v2-sregTM predicts that XeF3 in P21/c has a calculated band gap of 3.32 eV. HSE predicts that Al2B3P4As in R3m (-2% biaxial strain in the (0001) plane) has a calculated band gap of 0.68 eV. SCAN gives tetragonal VCr2Mn3 in #123 a calculated band gap of 0.00 eV. r2SCAN0 gives tetragonal ordered Ge0.5Si0.5O2 in #109 (-3% (001) biaxial strain) a calculated band gap of 7.02 eV.